DFT results

Task: estimate the rev-vdW-DF2 result for the surface reaction Al(CH₃CH(CH₂)CH₃)Cl(ads) → Al(CH₃CH(CH₂)CH₃)(ads) + Cl(ads) on NiAl(110) with Al/Ni termination (remark: this method missed its lab check; no saddle was found on the path; the top lies below the separated reactants or products).
Answer: energy of the proposed path's top above the adsorbed reactant 0.42 eV

Task: estimate the r2SCAN+rVV10 result for the etch step (*O)3Si(CH3) + HCl(g) → (*O)2SiCl(CH3) + *OH (HCl breaking the Si-O back bond) on amorphous SiO₂ with a surface Si-CH₃ density of 4.1 nm⁻² (initial d(Si-O) = 1.61, 1.64, 1.66 Å and d(Si-C) = 1.84 Å at the reacting Si, 1.66 Å bond broken, cell area 1.45 nm²) (remark: not checked against measurements; one patch of a glass that a learned potential made; one site of one small amorphous model).
Answer: adsorption energy before reaction (negative if bound) -0.37 eV and reaction energy (from the separated reactants to the product, at the best site found) -1.16 eV

Q: What does r²SCAN give for an O atom (bonded to 4 Zn; 3.08 Å from the defect) at an O vacancy holding one H (charge +1; as H on metal; the missing O was bonded to 1 Ga and 3 Zn; nearest metals Zn at 1.8 Å, Zn at 1.9 Å, Zn at 2.3 Å, Ga at 2.8 Å and Zn at 3.3 Å) in non-crystalline In–Ga–Zn oxide with [In]:[Ga]:[Zn] = 1:3:6 (remark: such values missed their lab check; a learned potential made the glass; the sign means little, as η is near 1)?
A: The quadrupole coupling C_Q of ¹⁷O is 2.15 MHz and the field-gradient asymmetry η is 0.97.

Q: What does a collision-limit estimate on PBE0-D3(BJ) give for the gas-phase reaction Mo(OiPr)5 → Mo(OiPr)4 + OiPr (remark: not checked against measurements; a ground state's spin is unsure)?
A: The log10 of an upper bound on the high-pressure rate constant in s⁻¹ (200 °C) is -12.3, the log10 of an upper bound on the high-pressure rate constant in s⁻¹ (300 °C) is -6.5 and the log10 of an upper bound on the high-pressure rate constant in s⁻¹ (400 °C) is -2.5.